Computed values

Ga4C3 [R-3m], +1.6% biaxial strain in the (0001) plane / HSE / strain along the (0001) plane normal: -0.704 %
α-GeTe, +0.5% biaxial strain in the (0001) plane / r²SCAN / strain along the (0001) plane normal: -0.560 %
LiVTe2 [P63/mmc], +1% biaxial strain in the (0001) plane / HSE / strain along the (0001) plane normal: -0.666 %
BaSrAl2Ga2O8 [P-3], -0.5% biaxial strain in the (0001) plane / r²SCAN / strain along the (0001) plane normal: 0.385 %
ZrTi2Ni3Si3 [P3m1], -1.5% biaxial strain in the (0001) plane / r²SCAN / strain along the (0001) plane normal: 1.049 %
HfSeTe [P3m1], +2% biaxial strain in the (0001) plane / r2SCAN+D3(BJ) / strain along the (0001) plane normal: -0.941 %
Rh2Cu3 [R-3m], +1.5% biaxial strain in the (0001) plane / r²SCAN / strain along the (0001) plane normal: -1.145 %
HfTiS4 [P-3m1], +2.4% biaxial strain in the (0001) plane / r2SCAN+D3(BJ) / strain along the (0001) plane normal: -1.090 %
2H-MoTe2, -1% biaxial strain in the (0001) plane / r2SCAN+rVV10 / strain along the (0001) plane normal: 0.526 %
Ga2Al3P3As2 [R3m], +0.5% biaxial strain in the (0001) plane / r²SCAN / strain along the (0001) plane normal: -0.232 %
NaAgYInI6 [R3], +1% biaxial strain in the (0001) plane / HSE / strain along the (0001) plane normal: -1.090 %
ScIn2N3 [P-3m1], -0.75% biaxial strain in the (0001) plane / r²SCAN / strain along the (0001) plane normal: 0.393 %
Zn2GaAl3O8 [R-3m], +2.4% biaxial strain in the (0001) plane / r²SCAN / strain along the (0001) plane normal: -1.341 %
CrTiSi3C5 [P3m1], +1% biaxial strain in the (0001) plane / r²SCAN / strain along the (0001) plane normal: -0.501 %
HfZr2S2Se4 [P3m1], +1.5% biaxial strain in the (0001) plane / r2SCAN+D3(BJ) / strain along the (0001) plane normal: -0.703 %
TiMo3S6Te2 [P3m1], -1.5% biaxial strain in the (0001) plane / r2SCAN+D3(BJ) / strain along the (0001) plane normal: 0.621 %